According to DFT-PBEsol, CuAu-I-type Ga₂AsSb (remark: doubtful) has a G_Hill of 32.11 GPa, a Hill Young's modulus EH of 81.59 GPa, an elastic stiffness constant C11 of 102.0 GPa, an elastic stiffness constant C12 of 32.81 GPa, an elastic stiffness constant C13 of 42.27 GPa and an elastic stiffness constant C33 of 94.18 GPa.
According to PET-OMAD-S (machine-learned potential), Sc3BPb (space group Pm-3m) has a G_Hill of 68.04 GPa, a Hill Young's modulus EH of 159.0 GPa, an elastic stiffness constant C11 of 191.1 GPa, an elastic stiffness constant C12 of 24.24 GPa, an elastic stiffness constant C44 of 59.35 GPa and an isotropic Poisson ratio (VRH) of 0.168.
According to SevenNet-0 (machine-learned potential), CoPtNi₂ (space group Pmmm) has a G_Hill of 69.72 GPa, a Hill Young's modulus EH of 190.9 GPa, an isotropic Poisson ratio (VRH) of 0.369, a vL (polycrystal) of 5.142 km/s, a polycrystalline shear wave velocity of 2.343 km/s and a θD from elastic constants of 342.1 K.
According to PET-OMat-S (machine-learned potential), Hf₂GeSiO₈ (space group Pm) has a G_Hill of 116.3 GPa, a Hill Young's modulus EH of 296.5 GPa, an isotropic Poisson ratio (VRH) of 0.275, a vL (polycrystal) of 7.056 km/s, a polycrystalline shear wave velocity of 3.931 km/s and a θD from elastic constants of 590.1 K.